Computed values

## Si(100)(2×1) with H–Si–Si–H dimers after taking up 2.5 × 10¹⁴ HF/cm², recoil ejection of H from the surface, kick along the outward normal to the H atom, which has 1 H-Si bond to the surface and lies 0.31 Å below the highest atom, 1.18 nm² cell at 0 K
r²SCAN results
remark: Bader's method divides the host's own bonds unreliably
mean Bader charge of the Si bonded to it (before the kick): 0.68 e